Task: estimate the r2SCAN+rVV10 result for BaSrMgAs2 (Cmc21).
Answer: elastic constant C44 23.7 GPa, elastic constant C55 33.6 GPa and elastic constant C66 36.5 GPa